* gaseous Mo(SiH3O)2(acac)2, acac: acetylacetonate: PW6B95-D3(BJ)//ωB97X-D3(BJ) (remark: the singlet is spin-contaminated, so the true gap may be twice this) E(singlet) − E(triplet) 31.1 kJ mol⁻¹
* gaseous Ir(SiH2Cl)Cl4: ωB97M-V//ωB97X-D3(BJ) (remark: the singlet is spin-contaminated, so the true gap may be twice this; a species has a lower, rearranged form; strong spin-orbit coupling is left out) E(singlet) − E(triplet) 22.8 kJ mol⁻¹
* gaseous RuHCl4I: r²SCAN-D4//ωB97X-V (remark: the singlet is spin-contaminated, so the true gap may be twice this; spin-contaminated; a species has a lower, rearranged form) E(singlet) − E(triplet) 69.3 kJ mol⁻¹
* gaseous Ir(SiClF2)Cl2: PW6B95-D3(BJ)//ωB97X-D3(BJ) (remark: the singlet is spin-contaminated, so the true gap may be twice this; strong spin-orbit coupling is left out) E(singlet) − E(triplet) 15.3 kJ mol⁻¹
* gaseous Ni(acac)(CH3), acac: acetylacetonate: r²SCAN-D4//ωB97X-D3(BJ) (remark: the singlet is spin-contaminated, so the true gap may be twice this) E(singlet) − E(triplet) 22.9 kJ mol⁻¹
* gaseous RuO(CH3)Cp(CO): PBE0-D3(BJ)//ωB97X-D3(BJ) (remark: the singlet is spin-contaminated, so the true gap may be twice this) E(singlet) − E(triplet) 11.0 kJ mol⁻¹
* gaseous Ir(HCOO)Cl2: r²SCAN-D4//ωB97X-D3(BJ) (remark: the singlet is spin-contaminated, so the true gap may be twice this; strong spin-orbit coupling is left out) E(singlet) − E(triplet) 32.2 kJ mol⁻¹
* gaseous MoCpCl3: PBE0-D3(BJ)//ωB97X-D3(BJ) (remark: the singlet is spin-contaminated, so the true gap may be twice this) E(singlet) − E(triplet) 30.9 kJ mol⁻¹
* gaseous Mo(SiH3)CpCl2: PBE0-D3(BJ)//ωB97X-D3(BJ) (remark: the singlet is spin-contaminated, so the true gap may be twice this) E(singlet) − E(triplet) 9.3 kJ mol⁻¹